{"formula": "isolated Al adatom on single-layer WSe2", "xc": "transition-state theory on HSE06//r2SCAN+rVV10 with r2SCAN+rVV10's prefactor", "remark": "the same calculation in r2SCAN+rVV10 missed its lab check on barriers; the program warned about an electronic state", "rate constant k_hop(25 °C) per path, easiest direction [s⁻¹]": 2.2e+10, "rate constant k_hop(100 °C) per path, easiest direction [s⁻¹]": 6.3e+10}
{"formula": "monoclinic ZrO2", "sg": "P21/c", "case": "nearest-neighbor N_O–Ge_Zr pair, ground-state structure at each charge state q", "xc": "HSE06", "remark": "its two charges lie on unlike sites or axes; it may have changed its form; not checked against measurements", "(+1/-1) charge transition level above the VBM at -2% biaxial strain in the (001) plane [eV]": 2.233}
{"formula": "clean Rh(111) single-crystal surface", "case": "ordered monolayer of the amine C10H6F17N (R-NH2 → RNH2*, R = 1H,1H,2H,2H-perfluorodecyl), grafting density 3.22 molecules/nm², 2 per simulation cell", "xc": "BEEF-vdW on rev-vdW-DF2 geometries", "remark": "not checked against measurements", "reaction energy per molecule relative to the uncoated surface and gas-phase molecules (negative = favorable) [eV]": -1.56, "surface work function prior to functionalisation [eV]": 5.36}
{"formula": "uncovered (0001) face of ruthenium", "case": "band of the in-plane vibration of H bonded to three Ru (2 modes per cell) at the reacting site after the step RuCp2 → C10H9Ru* + H* (RuCp2 dissociates at a C-H bond of a ring), slab model with a cell area of 1.0 nm²", "xc": "r2SCAN+rVV10", "remark": "not checked against measurements; the product may have lower forms", "IR intensity per cell from the dynamic dipole normal to the surface [km/mol]": 0.8}
{"formula": "wurtzite GaN", "sg": "P63mc", "case": "Ta on Ga's site, charge +1, spin 1/2, about Cs symmetry, nucleus: Ga with 4 N at 1.93 to 1.97 Å, 3.28 Å from the atom with the most spin, mean of 2 alike", "xc": "HSE06", "e²qQ/h for ⁶⁹Ga [MHz]": 12.5, "nuclear quadrupole coupling asymmetry η": 0.49, "Voronoi spin population of the atom [electrons]": 0.008, "s-projected spin magnetization within the atom's PAW sphere [electrons]": 0.003, "Np↑ − Np↓ in the atom's PAW sphere [electrons]": 0.003, "d contribution to the site's PAW-sphere spin magnetisation [electrons]": 0.001}
{"formula": "the aqueous cleavage of the In-N bond of In(OH)2(H2O)-NHIn(OH)2(H2O) (a cluster model of InN) by H3PO4", "case": "3 further explicit waters, etchant at 1 mol/L, an alternative to the lowest path found, a path on which the metal first binds the new group", "xc": "ωB97M-V/C-PCM//B3LYP-D4", "remark": "this method missed its lab check; the metal has fewer neighbors than in many solids, so may react far more easily than its film; the metal may hold too few waters; ωB97M-V's barriers on metals are below measured ones; forms with a further bridge, which can be much lower, were left out", "Gibbs energy of activation at 25 °C taken as the largest increase from the reactants or any preceding minimum [kJ/mol]": 78.1}
{"formula": "HfZrO4", "sg": "Pc", "case": "Al on Zr's site next to a vacancy of O, polar orthorhombic phase, Hf and Zr in alternate (001) planes, charge 0, spin 1/2, on the O site with 2 Hf and 2 Zr at a mean 2.19 Å, about C1 symmetry, nucleus: O with 2 Hf at 2.14 to 2.23 Å and 2 Zr at 2.16 to 2.24 Å, 2.24 Å from the atom with the most spin", "xc": "PBEsol on HSE06 geometries", "¹⁷O isotropic hyperfine coupling constant [MHz]": -6.04, "axial component of the ¹⁷O hyperfine tensor, (A∥ − A_iso)/2 [MHz]": -3.05, "¹⁷O NQCC [MHz]": -1.19, "Voronoi spin population of the atom [electrons]": 0.053}
{"formula": "amorphous gallium-zinc oxide (1:5 Ga:Zn)", "case": "Zn atom (bonded to 4 O; 2.95 Å from the defect) at interstitial H (charge -1; as H on metal; nearest metals Zn at 1.6 Å, Ga at 2.6 Å, Zn at 2.7 Å, Zn at 3.0 Å and Ga at 3.0 Å)", "xc": "r²SCAN", "remark": "such values missed their lab check; a learned potential made the glass; usually not the lowest form at this charge; includes a lasting rearrangement of the glass", "⁶⁷Zn NMR quadrupolar coupling parameter C_Q [MHz]": -17.5, "asymmetry parameter of the nuclear quadrupole interaction": 0.72}
{"formula": "a-In–Ga–Zn–O with cation ratio In:Ga:Zn = 5:1:6", "case": "O atom (bonded to 1 In, 1 Ga and 2 Zn at 1.85 to 2.14 Å), sample 7, generated by quenching, no defect introduced", "xc": "r2SCAN with semicore states", "remark": "such values missed their lab check; a learned potential made the glass; the sign means little, as η is near 1", "NQCC C_Q for ¹⁷O [MHz]": 1.65}
{"formula": "hydroxylated α-cristobalite SiO2(101) (single silanols, 4.9 OH/nm²)", "case": "band of the Si-O stretch of OH bonded to Si (mixed with the motion of the slab's own bonds; bend of OH bonded to Si; the lower in wavenumber of 2 such; one mode per cell) at the reacting site after the step O-HfI3* + H → O-HfI2* + HI (earlier: HfI4 binds at O-H and loses I as HI), slab model with a cell area of 1.6 nm²", "xc": "rev-vdW-DF2", "remark": "not checked against measurements; the product may have lower forms; less sure, as it couples to atoms that were held", "IR intensity per cell from the dynamic dipole normal to the surface [km/mol]": 24}
{"formula": "ferroelectric orthorhombic HfO2", "case": "nearest-neighbor Sc_Hf–C_O pair, ground-state structure at each charge state q", "xc": "DD-r2SCAN", "remark": "not checked against measurements", "relaxation volume in charge state +3 with the Fermi level at the valence band maximum [Å3]": 7.9, "relaxation volume in charge state +3 with the Fermi level at the conduction band minimum [Å3]": 13.3, "gradient of formation energy against tensile biaxial strain, (001) plane, charge +3, p-type limit (EF at VBM) [meV/%]": -160, "slope of defect formation energy vs. tensile strain, uniaxial stress along [100], charge +3, Fermi level at the valence band edge [meV/%]": -80}
{"formula": "cubic Ge", "sg": "Fd-3m", "case": "titanium replacing germanium at the Shockley partial of 30° character, Burgers vector 1/6⟨112⟩, line along ⟨110⟩, glide plane (111), core structure: glide set, with its core atoms paired along the line, one defect per 16.1 Å of line", "xc": "r²SCAN", "nearest-neighbor distance of Ti at the dislocation core, charge state 0 [Å]": 2.49, "Loewdin partial charge of the titanium atom at the dislocation core, for overall defect charge 0 [e]": 0.78, "distance from the dislocation core center to the most stable site, q = 0 [Å]": 1.5, "excess Voronoi cell volume in the defect-free core at its preferred segregation site (charge state 0) [%]": 1.7}
{"formula": "Al(N(CH3)2)2Cl on Al/Ru-terminated RuAl(110)", "xc": "detailed balance with unit sticking on rev-vdW-DF2", "remark": "this method missed its lab check on binding energies", "common logarithm of the desorption rate coefficient k_des in s⁻¹ at 200 °C": -11.2, "common logarithm of the desorption rate coefficient k_des in s⁻¹ at 300 °C": -5.8, "common logarithm of the desorption rate coefficient k_des in s⁻¹ at 400 °C": -2.1}
{"formula": "Si vacancy with added 2 H near the interface of HfO2/SiO2 on Si(001)", "case": "3.0 Å into the silicon from its upper (001) interface with SiO2 (interface 1)", "xc": "HSE06", "remark": "one site in one model; this method missed its lab check", "A_iso(29Si) of the atom with the highest spin population, q = +1 [MHz]": -110.7}
{"formula": "magnesium and tungsten co-doped Hf0.5Zr0.5O2, antipolar orthorhombic phase (Pbca), at 6.25% and 6.25% of cation sites, respectively", "case": "cell and ions relaxed to zero stress, single Hf14Zr14Mg2W2O64 SQS cell", "xc": "HSE06 on r2SCAN+rVV10 geometries", "remark": "not checked against measurements", "HOMO energy relative to the polar Pca2_1 phase, anion-aligned [eV]": -0.10, "lowest unoccupied level relative to that of the polar Pca21 phase, aligned at the anions [eV]": -0.09}
{"formula": "cubic Y2O3", "sg": "Ia-3", "case": "O_i defect, total spin moment of 1 μB in the +1 charge state and 0 μB in the 0 charge state", "xc": "r²SCAN", "remark": "this method missed its lab check", "E(+/0) - E_VBM [eV]": 0.09, "E_CBM - E(+/0) [eV]": 4.59}
{"formula": "Be/Ti co-doped rocksalt AlN with 12.5% Be and 12.5% Ti on the cation sites", "case": "cell and ions relaxed to zero stress, single Al36Be6Ti6N48 SQS cell", "xc": "LDA", "remark": "the same calculation in HSE06 missed its lab check", "theoretical energy gap (counting any defect levels) [eV]": 1.22}
{"formula": "cubic RhAl", "sg": "Pm-3m", "case": "Os dissolved, chemical potentials bounded by the elemental phases or spontaneous vacancy formation, competing compounds not considered", "xc": "PBEsol on r2SCAN geometries", "remark": "the same calculation in r2SCAN missed its lab check; this route is in doubt", "Rh-rich equilibrium activation enthalpy of diffusion via V_Al, with its most stable site as the zero of energy [eV]": 3.29, "equilibrium activation energy for diffusion by the Al vacancy mechanism, relative to its most stable site (Al-rich limit) [eV]": 9.10}
{"formula": "bare W(110)", "case": "one impact of a neutral 25 eV Xe atom, incident along the normal, aimed at a point 0.1 Å from the highest W atom, on a line that passes 0.10 Å from W at the top and 1.48 Å from W 2.1 Å below the top, slab at 0 K, depths below the host's highest atom, negative above it", "xc": "r2SCAN molecular dynamics", "remark": "one trajectory, not a mean", "projectile dNN (t = 76.6 fs) [Å]": 2.78, "projectile dNN (t = 111.5 fs) [Å]": 3.56, "projectile dNN (t = 147.4 fs) [Å]": 4.05, "projectile dNN (t = 183.4 fs) [Å]": 4.62}
{"formula": "rhombohedral Bi2Te3", "case": "Ni_Bi defect", "xc": "r2SCAN+rVV10", "no. of unpaired e⁻ (charge +1)": 0.0, "no. of unpaired e⁻ (charge 0)": 1, "no. of unpaired e⁻ (charge -1)": 2, "Ni site-projected magnetic moment inside the PAW augmentation sphere, defect charge 0 [μB]": 0.80, "Ni site-projected magnetic moment inside the PAW augmentation sphere, defect charge -1 [μB]": 1.28}
{"formula": "amorphous In-Zn oxide (In:Zn = 5:1)", "case": "O atom (neighbours In at 2.11 Å (which has 5 O), In at 2.12 Å (6 O), In at 2.13 Å (4 O); 2.41 Å from the defect) at an O vacancy (charge +2; the missing O was bonded to 4 In; nearest metals In at 2.4 Å, In at 2.4 Å, In at 2.6 Å, In at 2.7 Å and In at 3.6 Å)", "xc": "r²SCAN", "remark": "not checked against measurements; a learned potential made the glass; without the cell's charged background, about 0.2 eV higher per unit of positive charge; with the core hole its sign may differ", "initial-state O 1s core-level binding energy shift relative to the O average in the defect-free film [eV]": 0.30, "initial-state O 1s core-level binding energy shift relative to the same atom in the defect-free structure [eV]": 0.67}
{"formula": "rhombohedral GeTe", "sg": "R3m", "case": "polar rhombohedral structure, in biaxial tension in (0001), equal strains in the plane, free along its normal", "xc": "r²SCAN", "min. phonon freq. (2% biaxial strain, small-supercell q-points, excl. Γ acoustic modes, imaginary if < 0) [THz]": 1.58}
{"formula": "ZnO", "case": "Cu_Zn defect, total spin moment of 2 μB in the +1 charge state and 1 μB in the 0 charge state", "xc": "r2SCAN + one-dimensional multiphonon theory with HSE06 coupling", "remark": "from an extrapolated curve; such values missed their lab check badly, and real capture can be far faster", "hole capture cross section by direct multiphonon emission at room temperature for the defect in charge state 0 [cm²]": 8.4e-16}
{"formula": "reaction Ir(MeCp)(chd)* → Ir(cyclo[CH2CHCHCHCHCH])(MeCp)* + H* on Ir(211) precovered with 7.7 CO per nm²", "case": "1.82 nm² cell, chd: 1,3-cyclohexadiene", "xc": "harmonic transition-state theory on rev-vdW-DF2", "remark": "this method missed its lab check on clean surfaces' barriers; any barrier to entering the layer is left out; may be too fast, as any rise to the separated fragments isn't counted", "log10 of the reactive uptake coefficient at 300 °C, excluding site blocking by the layer": 0.0}